formula	symmetry	method	magnetic moment per atom [μ_B/atom]
LiPdVF₆	P-31c	r2SCAN	0.00